1. Ba₂SrSb₂(011) surface (space group P2₁/c, #14): r2SCAN+rVV10 VBM depth below vacuum 3.5 eV
2. ZnInGaSe₄ (space group I4̄, #82): r2SCAN+rVV10 calculated minimum direct band gap 1.70 eV